At the PBEsol on HSE06 geometries level, an interstitial vanadium atom in Ge (at the measured lattice, charge +2, spin 3/2, about Td symmetry, nucleus: Ge with 4 Ge at 2.44 to 2.45 Å, 6.19 Å from the atom with the most spin, mean of 12 alike) (remark: the isotropic part lacks core polarization) shows an isotropic component of the germanium-73 hyperfine tensor of -1.07 MHz and an anisotropic ⁷³Ge hyperfine coupling constant b (A∥ = a + 2b) of -0.04 MHz.